Simulation summary

Calculations on the band of the O-H stretch of OH bonded to Si (one mode per cell) at the reacting site before the step O-SiMe3* + Si2Cl6 → O-Si(SiCl3)Cl2* + SiMe3Cl (earlier: SiMe3(NMe2) binds at O-H and loses NMe2 as HNMe2; SiCl3 = trichlorosilyl) on α-cristobalite SiO₂(101) surface with 4.9 single silanol groups per nm² (1.6 nm² surface cell) with rev-vdW-DF2 (remark: not checked against measurements) yield an integrated IR absorption intensity per cell, polarised along the surface normal of 30 km/mol.